Computed values

| Compound | Symmetry | Case | Theory | Result |
|---|---|---|---|---|
| MgTaZn2 | Fm-3m, no. 225 | - | HSE12 | electronic DOS in a window of about ±0.2 eV centered on the Fermi energy 0.659 states/eV per atom; avg. Fermi velocity vF 4.293 10⁵ m/s; Hill-averaged shear modulus GH 24.43 GPa; Young's modulus (Voigt–Reuss–Hill average) 67.97 GPa; C11 108.9 GPa; C12 101.8 GPa |
| Zr2MoPt | Fm-3m, no. 225 | - | mBEEF | electronic DOS in a window of about ±0.2 eV centered on the Fermi energy 0.381 states/eV per atom; avg. Fermi velocity vF 4.297 10⁵ m/s |
| Ir2PtNi | I-4m2 | +1.5% biaxial strain in the (001) plane | rMS-RPBEl | electronic DOS in a window of about ±0.2 eV centered on the Fermi energy 1.171 states/eV per atom; avg. Fermi velocity vF 3.361 10⁵ m/s; energy relative to the unstrained structure 9.294 meV atom⁻¹; half-trace of the in-plane stress tensor (compression negative) 7.050 GPa |
| Y3In2Al | P4/mmm, no. 123 | - | HSE06 hybrid DFT | electronic DOS in a window of about ±0.2 eV centered on the Fermi energy 0.452 states/eV per atom |